DFT results

YSc5AlN7 (Cm), C substituting for N (site 2 of 7), 1 in 14 by PBEsol (remark: doubtful: it relaxed to a cell whose proportions differ from the given one's by over 8%) => substitution energy 3.90 eV